DFT results

HSE06 on r²SCAN geometries run on amorphous In-Ga-Zn-O (In:Ga:Zn = 3:1:2), O atom (neighbours Ga at 1.86 Å (which has 4 O), Zn at 1.87 Å (4 O), In at 2.16 Å (5 O); 3.18 Å from the defect) at an O vacancy (charge +1; the missing O was bonded to 1 In and 2 Zn; nearest metals In at 2.0 Å, Zn at 2.1 Å, Zn at 2.2 Å, In at 3.3 Å and Ga at 3.5 Å) (remark: not checked against measurements; a learned potential made the glass; this form is never the stable one in HSE06) finished: isotropic component of the ¹⁷O hyperfine tensor = -45.2 MHz, ¹⁷O hyperfine principal value (smallest in magnitude) = -30.0 MHz, ¹⁷O hyperfine coupling Ayy (intermediate-magnitude principal value) = -30.0 MHz, oxygen-17 principal hyperfine parameter A of largest magnitude = -75.5 MHz
transition-state theory on r²SCAN+rVV10 run on pristine NiSi(010) in the Pnma setting, where b is the smallest lattice parameter, reaction SiMe3(NMe2) → SiMe3* + NMe2* (SiMe3(NMe2) = (dimethylamino)trimethylsilane), cell footprint 1.13 nm², gas pressure set to 10 Pa (remark: this method missed its lab check on sticking probabilities; the product can fall back, so it assumes a further step that takes 1 s; the slab has a lower form) finished: log10(net TOF / s⁻¹) at 150 °C, without competing reactions = -0.1, log10(net TOF / s⁻¹) at 250 °C, without competing reactions = -0.8, log10(net TOF / s⁻¹) at 350 °C, without competing reactions = -3.0, log10(net TOF / s⁻¹) at 450 °C, without competing reactions = -4.7
RPBE//rev-vdW-DF2 run on cyclo[CH(O)CHCHCHCHCH]* → C6H6* + O* on Ir(211) finished: intrinsic activation energy of the surface step, from the adsorbed reactant = 1.15 eV
r²SCAN ΔSCF run on low-density amorphous InGaZnO4 (5.24 g/cm³), Ga atom (neighbours O at 1.83, 1.85 and 1.94 Å; H at 1.59 Å; nearest metal Ga at 3.02 Å; 1.59 Å from the defect) at an O vacancy holding one H (charge +1; as H on metal; the missing O was bonded to 2 Ga and 1 Zn; nearest metals Ga at 1.8 Å, Zn at 2.0 Å, Ga at 2.7 Å, Zn at 3.1 Å and Zn at 3.6 Å) (remark: not checked against measurements; a learned potential made the glass; without the cell's charged background, about 0.2 eV higher per unit of positive charge) finished: XPS chemical shift ΔEb of the Ga 2p level relative to its mean in the defect-free film = 0.28 eV
LAK ΔSCF on r²SCAN geometries run on monoclinic HfO2(010) between TiN(001) electrodes, Ti atom (bonded to 6 N at 1.90 to 2.33 Å; bonded to the added N; in the electrode's outer plane) at N on O's site (2.1 Å into the monoclinic HfO2(010) from the electrode's outer plane) in a stack (remark: atoms' shifts narrowly missed their lab check; one small model of the interface; the stack has a lower, rebuilt form; includes a wider rearrangement of the stack; atoms move off their sites) finished: ΔEB(Ti 2p) relative to the same atom in the defect-free system = 0.47 eV
r²SCAN+rVV10 run on initially clean GaAs(110) after adsorption of 17.7 Cl atoms per nm², removal of one surface atom as AsCl3(g), 1.35 nm² slab cell (remark: not checked against measurements; a rebuilt layer, which a real surface needn't reach; an upper bound) finished: removal energy at the easiest site found, with any ligands taken from the surface = 0.56 eV
GGA-PBEsol run on diamond (C), diffusion of interstitial Na, path: the lowest for long-range travel, charge +1 (remark: the same calculation in r2SCAN missed its lab check) finished: pressure derivative of the migration barrier, dE_m/dP = 1.0 Å^3, slope of migration energy vs. tensile biaxial strain in the (001) plane = -48 meV/%, lower limit over orientations of the slope of hopping barrier versus tensile strain, uniaxial loading along [110] = -175 meV/%, max. dE_m/dε over orientations (uniaxial stress ∥ [110], tensile ε > 0) = 128 meV/%
binary-encounter-Bethe (BEB) theory on Hartree-Fock orbitals with an ωB97M-V threshold run on gaseous BF3(NCMe), name: (acetonitrile)trifluoroboron (remark: not checked against measurements; its ionization threshold is unsure) finished: electron-impact TICS at 15 eV = 0.208 Å², electron-impact TICS at 20 eV = 1.32 Å², electron-impact TICS at 30 eV = 4.48 Å², electron-impact TICS at 50 eV = 7.87 Å², electron-impact TICS at 70 eV = 9.20 Å², electron-impact TICS at 100 eV = 9.69 Å²
rev-vdW-DF2 run on the reaction CH3OH* → CH2OH* + H* on Mo(110) precovered with 10.7 F per nm², 1.12 nm² cell (remark: the layer has a lower arrangement that the search missed; the barrier may be too high, as the path starts above the reactants' lowest state; counts from the reactant's rearranged layer; the top may be too high, as its layer is in a higher form than the reactant's) finished: C-H separation at the saddle point for the dissociating bond = 1.54 angstrom, abs(ν_imag) at the TS, rigid slab = 952 cm-1, q_ads(TS), net Bader charge = -0.25 e, zero-point vibrational energy correction to the forward reaction barrier = -0.18 eV
harmonic transition-state theory on RPBE//rev-vdW-DF2 run on SiH3CH2CHCH2(ads) → CH2CHCH2(ads) + SiH3(ads) on RhSi(011) with Si termination, MnP structure type, axes b < a < c (remark: it probably has a faster way to split) finished: base-10 logarithm of the forward reaction rate constant in s⁻¹ at 200 °C = -5.3, base-10 logarithm of the forward reaction rate constant in s⁻¹ at 300 °C = -2.0, base-10 logarithm of the forward reaction rate constant in s⁻¹ at 400 °C = 0.4, base-10 logarithm of the per-site reverse rate constant in s⁻¹ at 300 °C and unit coverages = -9.3, log10 of the reaction probability per incident gas molecule at 300 °C = -20.0
ωB97M-V//ωB97X-D3(BJ) run on gas-phase reaction Hf(MeCp)2(CH3)2 + Si(NH2)4 → Hf(MeCp)2(CH3)(NH2) + Si(CH3)(NH2)3, second reactant: a molecular model of an amino group; surface modeled: silicon nitride (remark: not checked against measurements; another of the model's groups binds in the highest saddle, which may lie too low; part of the path wasn't followed, so the barrier may be higher) finished: 298 K activation enthalpy for the singlet channel measured from the separated-reactant asymptote = 84.7 kJ/mol
r²SCAN-D4//ωB97X-D3(BJ) run on gaseous Rh(CO)(CNMe), name: carbonyl(methyl isocyanide)rhodium (remark: not checked against measurements) finished: ionization energy without geometry relaxation = 6.92 eV, VEA = 0.91 eV, adiabatic electron affinity = 1.81 eV, vertical detachment energy of the anion = 2.31 eV